Computed values

A (11-22) slab of ArHgXe34 (space group P-6m2) was studied in r²SCAN+rVV10, where its γ_surf equals 0.07 J m-2.
NdYb2Ag2 (space group P4/mbm) was studied in r2SCAN, where its modulus of rigidity equals 14 GPa and its modulus of elasticity equals 39 GPa.
Within r2SCAN, Pd4Pb (space group R-3m) is found to have a heat of formation of -0.24 eV/atom.
ThCr2Si2-type BaRu2As2 was studied in SCAN, where its volume equals 21.2 Å^3/atom.
Within r2SCAN, CoCuZnGa (space group F-43m) is found to have a bulk modulus of 137 GPa.
Within the study of doping limits (r²SCAN, against HSE06's band edges), Zn2Mo3O8 (space group R-3m) is found to have a p-type doping limit above the VBM of 1.33 eV and an EC − EF at the n-type doping limit of -0.25 eV.
Within r2SCAN, Ti3Fe5Ge2 (space group R-3m) is found to have a bulk modulus of 226 GPa.
Zr24Sn7RuO64 (space group Cm) was studied in r2SCAN, where its volume equals 11.2 Å^3/atom.
Co4PtB3 (space group I4/mcm) was studied in r2SCAN, where its volume equals 9.3 Å^3/atom.
Within r2SCAN, a neutral Na vacancy in NaBa12Ag6 (space group Im-3) is found to have a M_tot(with vacancy) − M_tot(pristine) of 0.14 μ_B.
Within HSE06, Na2RuO3 (space group C2/c) is found to have a theoretical min. direct gap of 2.14 eV.
Within r2SCAN, Cu3Ga2Al9O18 (space group P-1) is found to have an interband spacing to the next-higher band at the electron band edge of 1.04 eV, a smallest separation ΔE_min to the next band for near-edge hole states of 0.00 eV, a hole effective mass in the lightest direction of 2.26 mₑ, a splitting between the spin-up and spin-down valence band maxima of 0.00 eV and a separation ΔE between the top valence band and the next lower band at the hole band edge of 0.00 eV.
A (110) slab of Cu5Mo4O12 (space group C2/m) was studied in r2SCAN, where its vacuum work function equals 5.18 eV.
Within HSE06, Mg2SnSe4 (space group Cmmm) is found to have a theoretical E_gap of 1.12 eV.
radium carbonate (space group Pnma) was studied in r²SCAN+rVV10, where its heat of formation equals -2.42 eV/atom.
Within r²SCAN+U+rVV10, cesium ditungstate (space group P-1) is found to have a volume of 16.9 Å^3/atom.
IrPt3Sb4 (space group P-3m1) was studied in r2SCAN, where its heat of formation equals -0.38 eV/atom.
A (21-31) slab of MgMo6O12 (space group R-3) was studied in r2SCAN, where its γ_surf equals 1.11 J m-2.
Within r2SCAN, Co3Ni2AuTe2 (space group P3m1) (remark: the magnetic order is undecided) is found to have a net magnetic moment μ of 0.92 μB per atom.
Ag6Ta5TeF36 (space group Pm) was studied in HSE06, where its theoretical E_gap equals 2.79 eV.
K9Ga25As20 (space group P-43m) was studied in r²SCAN+rVV10, where its heat of formation equals -0.43 eV/atom.
BiVWO7 (space group P21) was studied in HSE06, where its theoretical E_gap equals 2.61 eV.
CaMgSeS (space group R3m) was studied in HSE06, where its theoretical E_gap equals 3.47 eV.
Within the study of doping limits (r²SCAN, against HSE06's band edges), AgMg2GaS4 (space group I-42m) is found to have an EC − EF at the n-type doping limit of 0.85 eV and a p-type doping limit above the VBM of 0.83 eV.
Within r2SCAN, Cu as a dilute alloying solute in Na14Li (space group I4/m) is found to have a Cu solution enthalpy of 1.24 eV, a solution energy of Cu referenced to its chemical potential at saturation of 1.30 eV, a Cu solute misfit volume ΔV of -40.1 Å³ and a change in heat of solution ΔH_sol on going from the elemental reference to saturation of 0.07 eV.
Within r2SCAN, Zn3CoSe4 (space group I-42m) is found to have a theoretical E_gap of 1.50 eV.
The (041) surface of Ba3NiCu2 (space group Cmcm) (no spin) was studied in r2SCAN, where its γ_surf equals 0.31 J m-2.
Sc5Si4 (space group Pnma) was studied in r2SCAN, where its theoretical E_gap equals 0.00 eV.
Within r²SCAN+rVV10, NdAsS (space group Pnma) is found to have a heat of formation of -1.84 eV/atom.
Within r2SCAN, InAlO3 (space group R32) is found to have a ρ_calc of 5.99 g/cm^3, an energy above the convex hull of competing phases of 106 meV atom⁻¹ and an atomization energy per atom of 5.37 eV/atom.
strontium hafnium oxide (space group Pnma) was studied in r2SCAN, where its self-trapped hole (STH) binding energy equals 0.56 eV and its energy of the self-trapped hole level above the valence band maximum equals 1.62 eV.
Within r²SCAN+rVV10, the (10-1) surface of RaB2O4 (space group C2/m) is found to have a γ_surf of 0.65 J m-2.